Computed values

When a Ga atom (bonded to 4 O; 3.54 Å from the defect) at an O vacancy holding one H (charge +1; as H on metal; the missing O was bonded to 1 In, 2 Ga and 1 Zn; nearest metals Zn at 2.0 Å, Ga at 2.2 Å, In at 2.3 Å, Zn at 3.3 Å and Ga at 3.4 Å) in InGaZnO4 in the amorphous phase is calculated with HSE06 on r²SCAN geometries (remark: such values missed their lab check; a learned potential made the glass; includes a lasting rearrangement of the glass), the ⁷¹Ga quadrupole coupling constant (C_Q) is -16.8 MHz.